{"formula": "TiScN₂", "sg": "P4/mmm, No. 123", "xc": "GGA-PBEsol", "formation energy [eV per atom]": -2.00}
{"formula": "MgHf2N", "sg": "C2/m", "xc": "r²SCAN", "volume [Å³ per atom]": 17.0}
{"formula": "HfPtCuIn", "sg": "F-43m", "xc": "GGA-PBEsol", "volume [Å³ per atom]": 16.6}
{"formula": "Pb2SrCaS4", "sg": "P2/m", "xc": "GGA-PBEsol", "electron effective mass [electron masses]": 0.26}
{"formula": "Co2AuSn", "sg": "P4/mmm", "case": "+1% biaxial strain in the (100) plane", "xc": "MVS", "density of states within about 0.2 eV of the Fermi level [states/eV per atom]": 1.212, "mean Fermi velocity [10⁵ m/s]": 2.470, "spin polarisation near the Fermi level [%]": -68.80, "largest spin moment on one atom [μB]": 1.456}
{"formula": "Al₂In₃PSb₄", "sg": "C2, No. 5", "case": "+1.5% equibiaxial strain in (001)", "xc": "GGA-PBEsol", "electron effective mass [electron masses]": 0.03}
{"formula": "Ag₅ScAs", "sg": "P4/mmm, No. 123", "case": "+2% biaxial strain in (001), no Poisson relaxation", "xc": "HSE", "density of states within about 0.2 eV of the Fermi level [states/eV per atom]": 0.360, "energy relative to the unstrained cell [meV/atom]": 7.540, "mean in-plane stress, positive in tension [GPa]": 2.938}
{"formula": "RhCaS₃", "sg": "Cmcm, No. 63", "xc": "GGA-PBEsol", "density of states within about 0.2 eV of the Fermi level [states/eV per atom]": 0.625}
{"formula": "GaB4P5", "sg": "R3m", "case": "-0.5% biaxial strain in the (0001) plane", "xc": "MS0", "density of states within about 0.2 eV of the Fermi level [states/eV per atom]": 0.056}
{"formula": "AuRhSe2", "sg": "P63/mmc", "case": "+6.75% shear strain between [0001] and [11-20]", "xc": "r²SCAN", "energy relative to the unstrained cell [meV/atom]": 3.941, "shear stress [GPa]": 0.864}
{"formula": "PbMgKCs", "sg": "P2₁/m, No. 11", "xc": "HSE", "calculated band gap [eV]": 0.33}
{"formula": "IrV₃N", "sg": "Pm3̄m, No. 221", "xc": "GGA-PBEsol", "density of states within about 0.2 eV of the Fermi level [states/eV per atom]": 0.781, "shear modulus (Hill average) [GPa]": 134.4, "Young's modulus (Hill average) [GPa]": 349.1, "elastic constant C11 [GPa]": 518.6, "elastic constant C12 [GPa]": 173.1, "elastic constant C44 [GPa]": 113.6}
{"formula": "Ge₆SnTe₈", "sg": "R3̄, No. 148", "case": "shear strain of +1.5% between the [112̄0] and [0001] directions", "xc": "HSE", "calculated smallest direct gap [eV]": 0.500}
{"formula": "MoCs₂Br₅I", "sg": "I4mm, No. 107", "xc": "mBEEF", "magnetic moment [μB per atom]": 0.22}
{"formula": "Sc2Sb2Se3Te3", "sg": "Pm", "case": "at 4 GPa", "xc": "HSEsol", "calculated band gap [eV]": 0.53}
{"formula": "LiFeO2", "sg": "I41/amd", "case": "spins up-up-down-down", "xc": "DFT-LDA", "magnetic moment [μB per atom]": 0.00}